DLPNO-CCSD(T)/CBS//B3LYP-D4 plus ωB97M-V/SMD solvation gives the silicon nitride wet-etch step in which aqueous H$_{3}$O⁺ breaks the Si-N bond of the model cluster Si(OH)$_{3}$-NHSiH$_{3}$ by acid hydrolysis (no added explicit waters, c(etchant) = 1 mol dm⁻³, via an associative pathway) (remark: this method missed its lab check; the change with temperature is unreliable; with so few waters the barrier may be far off; ωB97M-V's Si-N barriers are far below those from measured etch rates) a log10 of the Eyring rate per bond in s⁻¹ (80 °C, 1 mol/L of etchant) of 4.4 and a log10 of the Eyring rate per bond in s⁻¹ (160 °C, 1 mol/L of etchant) of 5.9. binary-encounter-Bethe (BEB) theory on G0W0 levels//ωB97X-D3(BJ) gives gaseous MoCl(NCMe)2 (name: bis(acetonitrile)chloromolybdenum) (remark: not checked against measurements) a total electron-impact ionization cross section at 50 eV of 21.2 Å², a total electron-impact ionization cross section at 70 eV of 22.4 Å², a total electron-impact ionization cross section at 100 eV of 21.8 Å², a total electron-impact ionization cross section at 200 eV of 17.4 Å², a total electron-impact ionization cross section at 500 eV of 10.2 Å² and a total electron-impact ionization cross section at 1000 eV of 6.19 Å². r2SCAN gives a free-standing 0.39 nm thick (111) film of TaC (Fm-3m) (3 atomic layers, both faces Ta-terminated, 300 K, current along [10-1]) (remark: not checked against measurements) a ballistic conductance per width (Fermi level shifted by -0.2 eV) of 5.51 G₀/nm, a ballistic conductance per width (Fermi level shifted by -0.1 eV) of 4.14 G₀/nm, a ballistic conductance per width (Fermi level shifted by +0.1 eV) of 2.93 G₀/nm and a ballistic conductance per width (Fermi level shifted by +0.2 eV) of 4.15 G₀/nm. transition-state theory on RPBE//r2SCAN+rVV10 predicts that the reaction Al(CH3)2* → AlCH3* + CH3* (decomposition of an adsorbed fragment; the group's CH3 moves to a surface Ga atom that is two bonds from its site, and its Al atom bonds to a surface As atom that is bonded to its site) at a threefold atom at the trench's edge and the dimer atom that it bears (Ga-CH3 and As-Al(CH3)2) on otherwise clean GaAs(001)-β2(2×4) surface (surface supercell of 2.55 nm²) (remark: r2SCAN+rVV10 missed its lab check on barriers; the surface rearranged as it relaxed) has a log10 of the rate constant of crossing the barrier in s⁻¹ (400 °C) of 3.1, a log10 of the rate constant of crossing the barrier in s⁻¹ (550 °C) of 4.8 and a log10 of the rate constant of crossing the barrier in s⁻¹ (700 °C) of 5.9. r2SCAN on HSE06 geometries predicts that a complex of an O-site vacancy and a Mg atom occupying a Ti lattice site ($\mathrm{V_{O}}$–$\mathrm{Mg_{Ti}}$) in tetragonal strontium titanium oxide (I4/mcm) (charge +1, spin 1/2, on the O site with 4 Sr and 2 Ti at a mean 2.49 Å, about C1 symmetry, nucleus: O with 2 Ti at 1.87 to 2.07 Å and 3 Sr at 2.60 to 3.04 Å, 2.69 Å from the atom with the most spin) (remark: this charge is never the stable one; some of the distortion may be the host's own; in a test radical the isotropic part was over 25% off the all-electron value) has an isotropic ¹⁷O hyperfine coupling a of -2.73 MHz and an axial ¹⁷O hyperfine coupling b (A∥ = a + 2b) of -4.30 MHz. r2SCAN with HSE06 band edges gives P on Zn's site in MgZn7Se8 (F-43m) (an ordered alloy, on the 24g site with 4 Se neighbours at a mean 2.46 Å) (remark: a charge may not be stable; an unsure finite-size correction; the host's gap may be too narrow) a transition level above valence band (+3/+2) of 0.19 eV and a transition level below conduction band (+3/+2) of 2.30 eV. DD-PBE0 on HSE06 geometries gives Hf on Si's site next to interstitial O in alpha-quartz SiO2 (P3221) (charge +2, spin 1, about C1 symmetry, nucleus: Hf with 6 O at 1.89 to 2.62 Å, part of the defect, 3.44 Å from the atom with the most spin) a net spin on the atom (in its Voronoi cell) of -0.001 electrons. r2SCAN+rVV10 predicts that the reaction Ga-N-H* + SiH2Cl2 → Ga-N-SiH2Cl* + HCl (next cycle's ligand exchange; following N-H* + GaMe3 → N-GaMe2* + CH4 and then N-GaMe2* + NH3 → N-GaMe(NH2)* + CH4 and then N-GaMe(NH2)* + NH3 → N-Ga(NH2)2* + CH4; the grafted Ga is bonded to one N and one NH2 of the surface) on (0001)-oriented beta-Si$_{3}$N$_{4}$ with surface concentrations of 6.0 NH$_{2}$/nm2 and 6.0 NH/nm2 (simulation cell of area 1.50 nm²) has a zero-point correction to the activation barrier (from the adsorbed state) of -0.06 eV, a zero-point correction to the transition-state energy (relative to the separated reactants) of 0.02 eV, a zero-point correction to the adsorption energy before reaction of 0.08 eV and a zero-point correction to the reaction energy (from the separated reactants to the separated products) of -0.13 eV.